Simulation summary

compound & case & method & remark & result \\
\hline
dissociative electron attachment to gas-phase SnH$_2$(py) yielding H⁻ and SnH(py) & py: pyridine & PBE0-D3(BJ)//ωB97X-D3(BJ) & not checked against measurements & thermochemical threshold E$_{th}$(0 K) 1.98 eV \\
clean (010)-oriented NiSi surface (Pnma convention, b shorter than a and c) & surface Si atom (bonded to 4 Ni and Si, and to C of the adsorbate; 0.1 Å above the adsorbate-free surface's top heavy atom) beside reacted acetic acid (split into C2H3O (on Ni and Si) and OH (on Si)), coverage 0.89 per nm² & r2SCAN+rVV10 & the thin slab distorts; the surface is metastable, as it has a lower form; other products may be lower & shortest Si–Ni bond length 2.24 Å; longest Si–Ni bond length 2.50 Å; bond distance R(Si–Si) 2.58 Å; surface–adsorbate Si–C bond length 1.86 Å \\
clean W(110) surface & O atom (bonded to C, and to 2 W of the surface; one of 2 alike) of intact adsorbed Mo(CO)6, coverage 0.88 per nm² & PBEsol ΔSCF on r2SCAN+rVV10 geometries & its lab check passed, but had no case like this; at best metastable, as a reacted form is lower & O 1s binding energy (referenced to the Fermi level, calibrated to one measured line) 531.59 eV \\
RhI$_3$* on the Si-terminated RhSi(011) surface (MnP structure type, axes b < a < c) & - & rev-vdW-DF2 & - & shortest Rh–Si bond length between adsorbate and surface 2.38 Å; minimum Rh-Rh bond length between adsorbate and surface 2.81 Å; shortest I–Rh bond length between adsorbate and surface 2.79 Å; d$_{max}$(Rh-I) within the adsorbate 2.74 Å \\